DFT results

We ran HSE06 hybrid DFT on orthorhombic FLiMgO (space group Pnma) and found that its calculated E_gap is 5.87 eV.
When monoclinic HfK8Mo6O24 (space group P21/c) is calculated with r2SCAN meta-GGA, the modulus of rigidity (G) is 14 GPa and the Young's modulus (Y) is 36 GPa.
When the (100) facet of spinel CdSc2Se4 is calculated with r2SCAN meta-GGA (remark: may be polar), the surface energy σ is 0.64 J/m2.
We ran HSE06 hybrid DFT on monoclinic B3CrMn2O9 (space group C2/c) and found that its calculated E_gap is 2.91 eV.
We ran r2SCAN+rVV10 on orthorhombic Ga4LiNa (space group Immm) and found that its volumetric mass density is 4.66 g/cc, its formation energy ΔEcp relative to the most competing phases is 56 meV/atom, its cohesive energy Ec is 2.68 eV atom⁻¹ and its total density of states (TDOS) at EF is 0.32 per eV per atom.
We ran r2SCAN+rVV10 on Rb2Sr3Si4Te4O24 (space group R-3) and found that its formation energy is -2.25 eV atom⁻¹.
When monoclinic C6H5O3N (space group P21) is calculated with r2SCAN+rVV10, the calculated E_gap is 2.88 eV.
When cubic Cu4LaO24Sr7V4 (space group P-43m) is calculated with r2SCAN meta-GGA, the calculated E_gap is 0.00 eV.
When tetragonal LaO4V (space group I41/amd) is calculated with r2SCAN meta-GGA, the volumetric mass density is 4.63 g/cc, the formation energy ΔEcp relative to the most competing phases is -172 meV/atom and the cohesive energy Ec is 6.60 eV atom⁻¹.
When hexagonal CW (space group P-6m2) is calculated with r2SCAN meta-GGA, the volumetric mass density is 15.61 g/cc, the cohesive energy Ec is 7.97 eV atom⁻¹ and the total density of states (TDOS) at EF is 0.136 per eV per atom. In experiments on CW (P-6m2), the density is 15.5 g/cm³ (hexagonal) and the cohesive energy is 376 kcal/mol.
We ran r2SCAN meta-GGA on the (10-1) surface of Mg4MnNbN6 (space group C2) and found that its WF is 4.37 eV.
We ran r2SCAN+U on trigonal Al2O6W (space group P321) and found that its bulk elastic modulus is 223 GPa.
When trigonal OSr (space group P-3m1) is calculated with r2SCAN meta-GGA, the formation energy is -2.96 eV atom⁻¹. In the lab, OSr (Fm-3m) shows a formation enthalpy of -592 kJ/mol (298 K).
We ran r2SCAN+rVV10 on orthorhombic AgAu2TaTe4 (space group Pma2) and found that its net spin moment is 0.00 μB/atom.
When the (001) facet of orthorhombic Pd3Rb2S4 (space group Fmmm) is calculated with r2SCAN meta-GGA, the IP is 3.73 eV.
When the (110) facet of orthorhombic Ge3TeZr5 (space group Cmcm) is calculated with r2SCAN meta-GGA, the surface energy σ is 1.17 J/m2.
We ran r2SCAN+rVV10 on tetragonal Ga3Li2Ru4 (space group I4/mmm) and found that its volumetric mass density is 8.44 g/cc, its formation energy ΔEcp relative to the most competing phases is 207 meV/atom, its cohesive energy Ec is 4.41 eV atom⁻¹ and its total density of states (TDOS) at EF is 0.67 per eV per atom.
We ran r2SCAN meta-GGA on Mg2As2O7 (space group P-3) and found that its volumetric mass density is 4.46 g/cc, its formation energy ΔEcp relative to the most competing phases is 193 meV/atom and its cohesive energy Ec is 4.49 eV atom⁻¹. Measurements on Mg2As2O7 (thortveitite type, C2/m) find a density of 3.982 g/cm³ (directly measured density).
When monoclinic Be2CdMgTe4 (space group Pc) is calculated with r2SCAN+rVV10, the mean atomic volume is 27.6 Å^3/atom.
We ran r2SCAN meta-GGA on the (010) facet of orthorhombic C3OScZr3 (space group Amm2) and found that its surface energy σ is 1.59 J/m2.
We ran band alignment in G0W0 (on r2SCAN's bands) on the (10-1) facet of monoclinic BeCs2I4 (space group P21/m) (remark: edges about 0.8 eV deeper on a face of like energy) and found that its ionisation potential of the most stable crystal face from one-shot GW is 6.89 eV and its EA (G0W0, most stable surface) is 0.66 eV.
When tetragonal As2NbNi4 (space group P42/mnm) is calculated with r2SCAN meta-GGA, the volumetric mass density is 8.93 g/cc, the formation energy ΔEcp relative to the most competing phases is 24 meV/atom, the cohesive energy Ec is 4.74 eV atom⁻¹ and the total density of states (TDOS) at EF is 0.74 per eV per atom.
When tetragonal Ac11RaSb4Te8 (space group P4/mmm) is calculated with r2SCAN+rVV10, the bulk elastic modulus is 53 GPa.
When hexagonal STl2 (space group P63/mmc) is calculated with HSE06 hybrid DFT, the calculated direct band gap is 1.12 eV. Experimentally, STl2 (R-3) has a band gap of 1.2 eV.
We ran r2SCAN+rVV10 on monoclinic CoRbSe2 (space group C2/c) and found that its volumetric mass density is 4.47 g/cc, its formation energy ΔEcp relative to the most competing phases is 33 meV/atom and its cohesive energy Ec is 3.53 eV atom⁻¹.
When the (110) facet of cubic Al4AsSb3 (space group P-43m) is calculated with r2SCAN+rVV10, the surface energy σ is 0.78 J/m2.
We ran r2SCAN+rVV10 on trigonal Cd3K2Te4 (space group P-3m1) and found that its mean atomic volume is 34.8 Å^3/atom.
When orthorhombic CaSe2Sn (space group Imma) (start: r²SCAN) is calculated with GW (G0W0 from r2SCAN), the calculated E_gap is 0.75 eV.
We ran r2SCAN meta-GGA on rhombohedral Hf5Hg3N3 (space group R3m) and found that its bulk elastic modulus is 158 GPa.
When Cs3SbO4 (space group Pmmn) is calculated with DD-r2SCANH with spin-orbit coupling, the calculated E_gap is 6.54 eV.
When the (311) surface of Bi2Ge2O7 (space group Fd-3m) is calculated with r2SCAN meta-GGA (remark: perhaps lowered by a distortion), the surface energy σ is 0.85 J/m2.
We ran r2SCAN meta-GGA on rhombohedral Ba3Pt8Rb (space group R3m) and found that its mean atomic volume is 21.1 Å^3/atom.